Simulation summary

tetragonal Nb₅MoSn₂ (space group P4̄m2), vanadium-on-niobium substitution (site 1 of 2), 20% V / HSE / density of states within about 0.4 eV of the Fermi level: 0.768 states/eV per atom
cubic Co₂Al₃Si (space group Fd3̄m), neutral interstitial carbon (Cᵢ), 24-atom cell, from the pure elements / r²SCAN / formation energy: 2.56 eV
rhombohedral Y₈C₃N (space group R3̄m), neutral yttrium-site vacancy (V_Y) (next to 2 C and 1 N), 24-atom cell / optB86b-vdW / density of states within about 0.4 eV of the Fermi level: 0.807 states/eV per atom
rhombohedral HfRe₃S₄Te₄ (space group R3m), neutral sulfur-site vacancy (V_S) (next to 1 Hf and 2 Re), 24-atom cell / TM / density of states within about 0.4 eV of the Fermi level: 0.527 states/eV per atom
Sr2TiO3F2 (space group P4/nmm), (100) surface, 9.4 Å film / GGA-PBEsol / ionization potential: 5.39 eV
Be2Zn5S4Se3 (space group R3m), Bi substituting for Se (site 1 of 3), 1 in 9 / optPBE-vdW (remark: doubtful: it includes the strain energy of another functional's geometry) / substitution energy: 3.32 eV
cubic TaCo₂ (space group Fd3̄m) / PBEsol+DMFT / largest lasting moment of a d shell in the paramagnet: 0.228 μB / largest instantaneous moment of a d shell: 1.477 μB
monoclinic TaNb₄Se₂S₂ (space group C2/m), neutral native sulfur interstitial (Sᵢ), 27-atom cell, from the pure elements / HSE (remark: doubtful: it includes the strain energy of another functional's geometry) / formation energy: 2.96 eV
trigonal Hg₂ZnSTe₂ (space group P3m1), (112̄0)-oriented surface, 8.7 Å film / TASK / ionization potential: 5.46 eV
tetragonal Ag₂InBSe₄ (space group I4̄), titanium-on-indium substitution (Ti_In), 1 in 4 / HSE / calculated widest gap near the Fermi level: 1.568 eV / calculated gap between filled and empty levels: 1.568 eV / net spin moment of the cell: 1 μB / largest spin moment on one atom: 0.887 μB
tetragonal TaSi₂C₃ (space group I4̄m2), neutral interstitial hydrogen (Hᵢ), 30-atom cell, from the pure elements / MS-PBEl (remark: doubtful: it includes the strain energy of another functional's geometry) / formation energy: 0.45 eV
monoclinic lanthanum tantalate / HSE / formation energy: -3.36 eV per atom
hexagonal Ba₅Al₆ (space group P6̄m2), neutral native barium interstitial (Baᵢ), 33-atom cell / r²SCAN / largest shift of a host atom: 1.596 Å
trigonal Y₃As₂Bi (space group P3̄m1), (101̄0)-oriented surface, 14.3 Å film / r²SCAN / work function: 3.91 eV
monoclinic Cs₂Ag₂CrTe₄ (space group C2/m) / r²SCAN / density: 5.859 g/cm³ / mean distance to the nearest neighbour: 3.050 Å / lattice constant a: 16.52 Å / lattice constant b: 4.286 Å / lattice constant c: 8.856 Å / β of the conventional cell: 109.3 °
trigonal Cs₃Cl₂Br (space group P3̄m1), (101̄0)-oriented surface, 12.8 Å film / SCAN (remark: doubtful: it includes the strain energy of another functional's geometry) / surface energy: 0.30 J/m²